DFT results

BeZn8Te9 [Cm, no. 8], close dopant pair | hybrid DFT (HSE06) | d_min(Be–Be): 4.216 Å